First-principles data

Formula  Case  Method  Remark  Core-level Cl 2p3/2 binding energy (from the Fermi level, calibrated to one measured line) [eV]
(2×2)-O/Ru(0001) (0.25 ML, hcp hollow)  Cl atom (bonded to H, and to Ru of the surface; donating an H bond to O) of intact adsorbed HCl, adsorption density 0.99 nm⁻²  RPBE ΔSCF on r2SCAN+rVV10 geometries  at best metastable, as a reacted form is lower  200.35